## α-cristobalite SiO2(101) with a single-silanol density of 4.9 nm⁻², band of the Ru-C stretch of CH bonded to two C and Ru (2 modes per cell) at the reacting site before the step O-Ru(EtCp)* + N2H4 → O-Ru(NHNH2)* + EtCpH (earlier: Ru(EtCp)(dmpd) binds at O-H and loses dmpd as Hdmpd; dmpd = 2,4-dimethylpentadienyl), 1.6 nm² cell
r2SCAN+rVV10 results
remark: such values missed their lab check in r2SCAN+rVV10; less sure, as it couples to atoms that were held
lowest harmonic normal-mode frequency within the band: 431 cm^-1
upper end of the band's harmonic frequency range: 465 cm^-1
harmonic frequency (E ⊥ surface): 431 cm^-1
harmonic IR band position for light polarized parallel to the surface: 464 cm^-1